DFT results

compound & system & method & remark & oxygen-17 quadrupolar coupling C_Q [MHz] & EFG asymmetry parameter η \\
\hline
amorphous InGaZnO4 of low density (4.75 g/cm³) & O atom (bonded to 2 In and 1 Zn; 3.89 Å from the defect) at an O vacancy holding one H (charge +1; as H on metal; the missing O was bonded to 2 In and 1 Ga; nearest metals Ga at 1.7 Å, In at 2.1 Å, Zn at 3.3 Å, In at 3.4 Å and In at 3.6 Å) & r2SCAN & such values missed their lab check; a learned potential made the glass; includes a lasting rearrangement of the glass & 5.47 & 0.51 \\